First-principles data

When hexagonal LaAg2 (#191) is calculated with rev-vdW-DF2, the softest optical mode frequency at q = 0 (negative if unstable) is 76.34 cm-1.

When brookite TiO2 (Pbca) (+3% biaxial strain in the (100) plane, other dimensions held) is calculated with rigid-ion Morse (force field), the softest optical mode frequency at q = 0 (negative if unstable) is 136.5 cm-1.

We ran DFT (PBE) on MgZn2HgSe4 (Pmm2) (+1% biaxial strain in the (001) plane) and found that its softest optical mode frequency at q = 0 (negative if unstable) is 28.27 cm-1.

We ran MACE-MPA-0 (machine-learned potential) on monoclinic InAl5PAs5 (#8) and found that its softest optical mode frequency at q = 0 (negative if unstable) is 60.55 cm-1.

When hexagonal ordered Ta0.5Nb0.5N (#187) is calculated with DFT (PBEsol), the softest optical mode frequency at q = 0 (negative if unstable) is 183.4 cm-1.

We ran DFT-LDA on tetragonal ordered Zn0.5Cd0.5O (#123) (+3.6% biaxial strain in the (100) plane, other dimensions held) and found that its softest optical mode frequency at q = 0 (negative if unstable) is -144.0 cm-1.

When trigonal CuGaOTe (#156) is calculated with DFT (PBE), the softest optical mode frequency at q = 0 (negative if unstable) is -63.99 cm-1.

We ran DFT-LDA on trigonal ordered Ge0.625Si0.375 (#156) (+1.5% biaxial strain in the (0001) plane) and found that its softest optical mode frequency at q = 0 (negative if unstable) is 55.63 cm-1.

When GaZnInO4 (R3m) is calculated with DFT (PBEsol), the softest optical mode frequency at q = 0 (negative if unstable) is 86.71 cm-1.

When PbCd2SSe2 (P-3m1) (+1.2% biaxial strain in the (0001) plane) is calculated with DFT (PBE), the softest optical mode frequency at q = 0 (negative if unstable) is -32.07 cm-1.

We ran DFT (PBEsol) on a sheet of ZrTe2 and found that its softest optical mode frequency at q = 0 (negative if unstable) is 97.46 cm-1.

We ran PET-OMAD-S (machine-learned potential) on CdPt2 (Fd-3m) and found that its softest optical mode frequency at q = 0 (negative if unstable) is -56.53 cm-1.

We ran DFT (PBEsol) on half-Heusler NbCoSn (-0.75% biaxial strain in the (001) plane) and found that its softest optical mode frequency at q = 0 (negative if unstable) is 209.2 cm-1.

We ran MACE-MPA-0 (machine-learned potential) on cubic MgMn3V4O12 (#204) and found that its softest optical mode frequency at q = 0 (negative if unstable) is -242.9 cm-1.

When a two-dimensional structure of Ca2CuO2Br2 (+1.6% biaxial strain in its plane) is calculated with r2SCAN meta-GGA, the softest optical mode frequency at q = 0 (negative if unstable) is 54.45 cm-1.

We ran SevenNet-l3i5 (machine-learned potential) on orthorhombic Ga2AlAs3 (#44) (+1% biaxial strain in the (001) plane) and found that its softest optical mode frequency at q = 0 (negative if unstable) is 83.24 cm-1.

When tetragonal BaPbNb2O6 (#123) is calculated with MACE-MPA-0 (machine-learned potential), the softest optical mode frequency at q = 0 (negative if unstable) is 11.65 cm-1.

When hexagonal ordered TaAs0.5P0.5 (#187) is calculated with DFT (PBEsol), the softest optical mode frequency at q = 0 (negative if unstable) is 154.6 cm-1.

We ran MACE-MPA-0 (machine-learned potential) on monoclinic ordered Sn0.5Si0.5O2 (#3) and found that its softest optical mode frequency at q = 0 (negative if unstable) is 59.03 cm-1.

When MgV2O6 (C2/m) (at 8 GPa) is calculated with DFT (PBEsol), the softest optical mode frequency at q = 0 (negative if unstable) is 179.8 cm-1, the ε∞ (isotropic average) is 5.801 and the long-wavelength index of refraction (isotropic average) is 2.409.

When hexagonal MoSeTe (#187) is calculated with rev-vdW-DF2, the softest optical mode frequency at q = 0 (negative if unstable) is 26.49 cm-1.

When tetragonal Ca2ZrSnO6 (#87) is calculated with rigid-ion Morse (force field), the softest optical mode frequency at q = 0 (negative if unstable) is -157.4 cm-1.

When rhombohedral InBNAs (#160) is calculated with MACE-MPA-0 (machine-learned potential), the softest optical mode frequency at q = 0 (negative if unstable) is 80.07 cm-1.

We ran GFN1-xTB (tight binding) on hexagonal VN (#194) (-2% biaxial strain in the (0001) plane) and found that its softest optical mode frequency at q = 0 (negative if unstable) is 131.3 cm-1.

We ran MACE-MPA-0 (machine-learned potential) on PbAl2TiO6 (R32) and found that its softest optical mode frequency at q = 0 (negative if unstable) is -345.1 cm-1.

When hexagonal ordered W0.5Mo0.5Se2 (#187) (on the lattice of WMoS4) is calculated with PBE+D3(BJ), the softest optical mode frequency at q = 0 (negative if unstable) is 48.81 cm-1.

We ran DFT (PBEsol) on rhombohedral YSc2Al2N5 (#166) and found that its softest optical mode frequency at q = 0 (negative if unstable) is 96.45 cm-1.

When Sc4HfGeSi2O14 (Cm) is calculated with MACE-MPA-0 (machine-learned potential), the softest optical mode frequency at q = 0 (negative if unstable) is 38.27 cm-1.

We ran MACE-MPA-0 (machine-learned potential) on hexagonal TiMo3N4 (#187) and found that its softest optical mode frequency at q = 0 (negative if unstable) is 93.58 cm-1.

When tetragonal ordered Ge0.25Si0.75 (#115) (+1% biaxial strain in the (100) plane) is calculated with DFT (PBEsol), the softest optical mode frequency at q = 0 (negative if unstable) is 118.5 cm-1.

When InScAl2O6 (I-42m) is calculated with DFT (PBEsol), the softest optical mode frequency at q = 0 (negative if unstable) is -287.6 cm-1.

When orthorhombic Ir2NiCoAl8 (#21) is calculated with MACE-MPA-0 (machine-learned potential), the softest optical mode frequency at q = 0 (negative if unstable) is 51.86 cm-1.